Compound; Symmetry; Theory; Result
RuRh6Pd; P4/mmm; r2SCAN; "single-crystal elastic constant C11 431 GPa; single-crystal elastic constant C12 201 GPa; single-crystal elastic constant C13 195 GPa; single-crystal elastic constant C33 426 GPa; single-crystal elastic constant C44 179 GPa; single-crystal elastic constant C66 203 GPa"
diarsenic triselenide; C2/m; r2SCAN+rVV10; single-crystal elastic constant C46 3.4 GPa
strontium orthogermanate; Ama2; r2SCAN; "single-crystal elastic constant C44 33.0 GPa; single-crystal elastic constant C55 38.9 GPa; single-crystal elastic constant C66 48.6 GPa"
Zr4GaSi; I422; r2SCAN; "single-crystal elastic constant C11 197 GPa; single-crystal elastic constant C12 72.6 GPa; single-crystal elastic constant C13 82.6 GPa; single-crystal elastic constant C33 219 GPa; single-crystal elastic constant C44 99.7 GPa; single-crystal elastic constant C66 74.4 GPa"
CaPd2Si; Pnma; r2SCAN; "single-crystal elastic constant C11 148 GPa; single-crystal elastic constant C12 95.4 GPa; single-crystal elastic constant C13 77.0 GPa; single-crystal elastic constant C22 205 GPa; single-crystal elastic constant C23 75.7 GPa; single-crystal elastic constant C33 151 GPa"
C36H16N4O2; P-1; r2SCAN+rVV10; "single-crystal elastic constant C44 9.4 GPa; single-crystal elastic constant C55 12.2 GPa; single-crystal elastic constant C66 6.2 GPa; single-crystal elastic constant C14 -6.6 GPa; single-crystal elastic constant C15 -6.7 GPa; single-crystal elastic constant C16 2.8 GPa"
Ba2CuSi3; Fddd; r2SCAN; "single-crystal elastic constant C44 34.7 GPa; single-crystal elastic constant C55 36.1 GPa; single-crystal elastic constant C66 53.2 GPa"
Hf2Zn3Ga; Fmmm; r2SCAN; "single-crystal elastic constant C44 90.5 GPa; single-crystal elastic constant C55 98.9 GPa; single-crystal elastic constant C66 96.7 GPa"